HSE06 run on orthorhombic TiRh [#63] finished: DOS within ~0.2 eV of E_F = 0.331 states/eV per atom
PBEsol run on orthorhombic V3W2Mo3(010) [#71], film thickness 6.5 Å finished: DOS within ~0.2 eV of E_F = 1.154 states/eV per atom
PBEsol run on trigonal RuCu2Al6(10-10) [#164], film thickness 10.5 Å finished: DOS within ~0.2 eV of E_F = 0.468 states/eV per atom
TM run on FePd2Zn, slab model of the (110) surface, ca. 8 Å thick finished: DOS within ~0.2 eV of E_F = 0.577 states/eV per atom, spin polarization P close to the Fermi level = -56.70 %, largest atomic spin magnetic moment = 3.166 Bohr magnetons
PBEsol run on RuNi4 [I4/m], (110) surface, 4.0 Å film finished: DOS within ~0.2 eV of E_F = 2.086 states/eV per atom
TASK run on orthorhombic Mo2RhNi(110) [#47], film thickness 8.8 Å finished: DOS within ~0.2 eV of E_F = 0.890 states/eV per atom
HSE06 run on USbTe [P4/nmm], (100) surface, 6.4 Å film finished: DOS within ~0.2 eV of E_F = 0.326 states/eV per atom, spin polarization P close to the Fermi level = 4.70 %, largest atomic spin magnetic moment = 2.574 Bohr magnetons
LDA run on TiNiAg [I4mm], (110) surface, 6.7 Å film finished: DOS within ~0.2 eV of E_F = 0.783 states/eV per atom
LDA run on tetragonal Nb3Te2 [#139] finished: DOS within ~0.2 eV of E_F = 0.512 states/eV per atom
HSE06 run on tetragonal Ru2AuAl3(110) [#123], film thickness 4.3 Å finished: DOS within ~0.2 eV of E_F = 0.447 states/eV per atom
PBEsol run on tetragonal FeNi6 [#139] finished: DOS within ~0.2 eV of E_F = 1.328 states/eV per atom, spin polarization P close to the Fermi level = -72.49 %, G_Hill = 106.5 GPa, Hill Young's modulus E_H = 275.5 GPa, elastic stiffness constant C11 = 396.3 GPa, elastic stiffness constant C12 = 85.40 GPa
r2SCAN run on tetragonal Ir2NiO6(001) [#136], film thickness 13.9 Å finished: DOS within ~0.2 eV of E_F = 0.286 states/eV per atom, spin polarization P close to the Fermi level = 14.33 %, largest atomic spin magnetic moment = 1.542 Bohr magnetons
LDA run on tetragonal MgZn2Al2(100) [#139], film thickness 9.7 Å (remark: doubtful) finished: DOS within ~0.2 eV of E_F = 0.411 states/eV per atom
HISS run on monoclinic Co2Ni8Zn(100) [#12], film thickness 6.1 Å (remark: doubtful: the cells may be in different spin or electronic states, so their differences needn't come from the stated change) finished: DOS within ~0.2 eV of E_F = 0.178 states/eV per atom, spin polarization P close to the Fermi level = 15.86 %, largest atomic spin magnetic moment = 1.968 Bohr magnetons
PBEsol run on tetragonal RhPtCu4(110) [#123], film thickness 3.8 Å finished: DOS within ~0.2 eV of E_F = 1.239 states/eV per atom
LDA run on monoclinic ordered Ga1.5Al0.5NAs [#8] finished: DOS within ~0.2 eV of E_F = 0.126 states/eV per atom
LDA run on orthorhombic Sc3As2S [#71] finished: DOS within ~0.2 eV of E_F = 0.311 states/eV per atom
HSE06 run on cubic MnRuNiGa [#216] finished: DOS within ~0.2 eV of E_F = 0.321 states/eV per atom, spin polarization P close to the Fermi level = 40.06 %, largest atomic spin magnetic moment = 3.924 Bohr magnetons
HSE06+D3(BJ) run on monoclinic NbMoS3Se [#6] finished: DOS within ~0.2 eV of E_F = 0.352 states/eV per atom
LDA run on ZrNb2Te6 [C2/m], sheet, 2 layers (remark: doubtful: the cells may differ in a second way, such as a distortion that only some of them made, so their differences needn't come from the stated change) finished: DOS within ~0.2 eV of E_F = 0.697 states/eV per atom
HISS run on half-Heusler HfRuSb(110), film thickness 13.2 Å finished: DOS within ~0.2 eV of E_F = 0.625 states/eV per atom
PBEsol run on Ca4IrPt [C2/c], (001) surface, 5.2 Å film finished: DOS within ~0.2 eV of E_F = 0.518 states/eV per atom
r2SCAN+SOC run on tetragonal La4AgAl(101) [#123], film thickness 10.9 Å finished: DOS within ~0.2 eV of E_F = 1.128 states/eV per atom
r2SCAN+SOC run on Ru2Rh3Pt4 [C2/m], (100) surface, 21.8 Å film finished: DOS within ~0.2 eV of E_F = 1.311 states/eV per atom
HSE06 run on rhombohedral Sc2SbSe [#166] finished: DOS within ~0.2 eV of E_F = 0.370 states/eV per atom, average Fermi velocity = 6.174 10⁵ m/s
LDA run on triclinic Mg5Rh4Ga2(001) [#2], film thickness 7.5 Å finished: DOS within ~0.2 eV of E_F = 0.429 states/eV per atom
HSE06 run on tetragonal Mg4RhNi(100) [#97], film thickness 12.4 Å (remark: doubtful) finished: DOS within ~0.2 eV of E_F = 0.311 states/eV per atom
r2SCAN run on trigonal nickel diselenide [#164], isolated sheet, thickness of 2 layers finished: DOS within ~0.2 eV of E_F = 0.436 states/eV per atom
PBEsol run on tetragonal Ti2WNi(110) [#123], film thickness 8.8 Å finished: DOS within ~0.2 eV of E_F = 1.241 states/eV per atom
r2SCAN run on CaHfIr [P4/nmm], (100) surface, 9.0 Å film finished: DOS within ~0.2 eV of E_F = 0.850 states/eV per atom
r2SCAN run on Ag3SeF2 [Immm], (010) surface, 10.3 Å film finished: DOS within ~0.2 eV of E_F = 0.243 states/eV per atom
r2SCAN+D3(BJ) run on rhombohedral Zr2PS2 [#166], isolated sheet, number of layers: 1 finished: DOS within ~0.2 eV of E_F = 0.368 states/eV per atom